First-principles data

| crystal | case | method | remark | zero-point correction to the activation barrier (from the start of the path) [eV] | zero-point correction to the transition-state energy (relative to the separated reactants) [eV] |
|---|---|---|---|---|---|
| pristine AlN(10-10) | etch step *AlCl + Cl2(g) → *AlCl-Cl + Cl (on 1 Al), where Cl is shared with Al (Cl2 splitting its Cl-Cl bond; once the site has reacted with 1 Cl2), cell area 0.93 nm² | r2SCAN+rVV10 | the saddle covers only a later part of the step | -0.01 | 0.02 |